First-principles data

In3PdSc4, film, in (110) orientation,, thickness: approx. 9 Å, indexing: ordered cell, substitution: Ga for outermost In
functional: PBEsol
computed band gap E_g: 0.00 eV

GaZnNi4Hf2 [P-3m1]
functional: HSE06
computed band gap E_g: 0.00 eV

InGaSSe [P3m1]
functional: LDA
computed band gap E_g: 0.54 eV

FeOsAl4 [Pmc21]
functional: HISS
computed band gap E_g: 0.00 eV

Fr2HgF2Cl2 [I4/mmm], (100) surface, 9.9 Å film
functional: HSE06
computed band gap E_g: 3.96 eV

Sn3Mg4 [Immm], (100) facet, film thickness 8.1 Å
functional: HSE06
computed band gap E_g: 0.00 eV

Au3Na2KAsP [R3m]
functional: HSE06
computed band gap E_g: 0.84 eV

Ta2Zr [P63/mmc], (10-10) facet, film thickness 14.4 Å
functional: HSE06
computed band gap E_g: 0.00 eV

Sn2PdLa8 [C2/m], (001) facet, film thickness 6.4 Å
functional: HSE06
computed band gap E_g: 0.00 eV

SnRhZrLi [F-43m]
functional: HISS+SOC
computed band gap E_g: 1.78 eV

MgCd2Se3 [Imm2], (010) surface, 6.4 Å film
functional: HSEsol
computed band gap E_g: 2.73 eV

Mn2Rh6B [Fm-3m], (111) surface, 8.9 Å film
functional: r2SCAN+rVV10
computed band gap E_g: 0.00 eV

Ir8Ru, film, in (110) orientation,, ~12 Å thick ({100} of the parent cubic lattice), outermost Ir replaced by Co
functional: PBEsol
computed band gap E_g: 0.00 eV

Ga2Sc6N [Fm-3m], (111) facet, film thickness 15.0 Å
functional: HSE06
computed band gap E_g: 0.00 eV

Au2Sn3 [R-3c], (10-11) surface, 11.7 Å film
functional: HISS
computed band gap E_g: 0.00 eV

CaNaClBr2 [Cmcm], (100) facet, film thickness 6.2 Å
functional: HSEsol
computed band gap E_g: 4.78 eV